Task: estimate the HSE06@PBE result for a β-yttrium disilicate(110) slab (t_film = 16.1 Å).
Answer: EA 1.70 eV